With r2SCAN+SOC, we obtain for Rb2Ag2SeTe (space group P-6m2) (-1% biaxial strain in the (10-10) plane) an energy relative to the unstrained cell of 1.003 meV/atom and a mean in-plane stress, positive in tension of -0.508 GPa.

With PBEsol, we obtain for Ni3PdSi8 (space group Pm-3m) a formation energy of -0.40 eV/atom.

With r2SCAN, we obtain for In4Ga3N7 (space group R3m) (remark: without LO-TO splitting) a highest zone-center phonon of 708 cm-1.

Calculations on MgPb2I6 (space group C2/m) with r2SCAN+D3(BJ) yield a formation energy of -1.14 eV/atom.

With rVV10, we obtain for Hf2TiSe6 (space group R-3) (biaxial ε_∥ = +3%, (0001) plane) a density of states within about 0.2 eV of the Fermi level of 0.241 states/eV per atom, an energy relative to the unstrained cell of 16.55 meV/atom and a mean in-plane stress, positive in tension of 3.450 GPa.

Calculations on ordered InSbS1.5Se1.5 (space group R3m) (lattice parameters set to Bi2Sb2S3Se3 values) with HSE06+D3(BJ) yield a lowest optical phonon at the zone centre (negative if imaginary) of 14.78 cm⁻¹.

Calculations on MgCdZn2S4 (space group P-42m) with LDA yield a lowest optical phonon at the zone centre (negative if imaginary) of 65.67 cm⁻¹.

With r2SCAN+D3(BJ), we obtain for ordered Zr0.5Ti0.5Se1.5S1.5 (space group Pm) a density of 4.635 g/cm³, a mean distance to the nearest neighbour of 2.386 Å, a lattice constant a of 5.209 Å, a lattice constant b of 3.590 Å, a lattice constant c of 9.138 Å and a β of the conventional cell of 98.18 °.

Calculations on Ti8Mo2CuNi (space group I4/mmm) with LDA (remark: doubtful: it includes the strain energy of another functional's geometry) yield a formation energy of -0.09 eV/atom.

With r2SCAN, we obtain for Y2ZrP3 (space group I4/mmm) (-0.5% biaxial strain in the (001) plane) a strain normal to the (001) plane of 0.126 %.

With HISS+SOC, we obtain for PbCd4S3Se2 (space group C2/m) a calculated band gap of 1.21 eV.

Calculations on Al3B2P5 (space group Imm2) with r2SCAN yield a lattice constant a of 3.573 Å, a lattice constant b of 18.40 Å, a lattice constant c of 5.077 Å, a density of 2.561 g/cm³ and a mean distance to the nearest neighbour of 2.124 Å.